At the r²SCAN+rVV10 level, the reaction SiH4(g) → SiH3* + H* (dissociative adsorption; SiH3 goes to the Al adatom and H to the Al rest atom) at an adatom and the nearest rest atom (bare Al and bare Al) on clean 2×2-reconstructed AlN(0001) with aluminum adatoms (in-plane supercell area of 1.00 nm²) (remark: not checked against measurements) shows a reactant E_ad (negative for exothermic adsorption) of -0.58 eV.
At the r2SCAN meta-GGA level, an O atom (bonded to 2 In and 1 Zn; 3.31 Å from the defect) at an O vacancy (charge 0; the missing O was bonded to 2 Ga and 2 Zn; nearest metals Ga at 1.4 Å, Zn at 1.6 Å, Zn at 2.3 Å, Ga at 2.4 Å and Zn at 3.5 Å) in InGaZnO4 with an amorphous structure (remark: not checked against measurements; a learned potential made the glass; with the core hole its sign may differ) shows a ΔE_B(O 1s, initial state) with respect to the pristine-film O average of -0.55 eV and an O 1s binding energy shift without final-state effects, relative to the same atom in the absence of the defect of 0.23 eV.